First-principles data

wurtzite cadmium selenide, F_i by HSE06 → distance from the F atom to its nearest neighbour, Se (charge +1) 1.85 Å